Q: What does PET-OMAD-S (machine-learned potential) give for an As$_{\mathrm{P}}$ center (next to 3 Ga and 1 In) in Ga$_{2}$InP$_{3}$ (Cm, no. 8) (-3.6% (11-20) biaxial strain ({110} of the parent cubic lattice), 1 out of 12 replaced)?
A: The ΔE$_{sub}$ is 0.16 eV.

Task: estimate the PBEsol result for TaWC (P3m1).
Answer: V/N 12.9 Å3/atom

Task: estimate the PBE+D3(BJ) result for an atomically thin sheet of alpha-silver difluoride (Pbca, no. 61) (1L).
Answer: cleavage energy E$_{cl}$ 0.55 J m⁻²

Task: estimate the PBE result for a neutral Sb-on-Se antisite (next to 1 Bi and 5 Sb) in a sheet of BiSb3Se2Te4 (20-atom cell) (remark: doubtful).
Answer: total spin moment per cell 0.332 Bohr magnetons and highest spin moment of any atom 0.037 Bohr magnetons